Computed values

At the PBEsol on HSE06 geometries level, a Ge_Zr-Cl_O pair in monoclinic ZrO2 (P21/c, #14) (charge 0, spin 1/2, on the O site with 3 Zr at a mean 2.09 Å, about C1 symmetry, nucleus: Zr with 6 O at 2.05 to 2.24 Å and 1 Cl at 2.44 Å, 4.57 Å from the atom with the most spin) (remark: this charge is never the stable one) shows a quadrupole coupling eQVzz/h of ⁹¹Zr of -14.1 MHz and a net spin on the atom (in its Voronoi cell) of 0.027 electrons.